Nb-site P impurity at the screw dislocation (b = 1/2⟨111⟩) in niobium in Im3̄m (dislocation with b = 1/2⟨111⟩ lying along ⟨111⟩, defect–image distance 8.5 Å along the line) was studied in GGA-PBEsol, where its distance between P and its closest neighboring atom at the core equals 2.62 Å, its Löwdin charge on P at the dislocation core equals -0.20 e, its separation between the most favourable binding site and the centre of the dislocation core equals 1.7 Å and its ΔV/V (Voronoi) of its most favorable site in the clean core equals 2.8 %.

Within GGA-PBEsol, P on Ag's site at the 1/2⟨110⟩ edge dislocation in Ag in Fm-3m (Burgers vector 1/2⟨110⟩, line along ⟨112⟩, glide plane (111), one defect per 9.9 Å of line) is found to have a distance between P and its closest neighboring atom at the core of 2.65 Å, a Löwdin charge on P at the dislocation core of -0.88 e, a separation between the most favourable binding site and the centre of the dislocation core of 5.5 Å and a ΔV/V (Voronoi) of its most favorable site in the clean core of -2.0 %.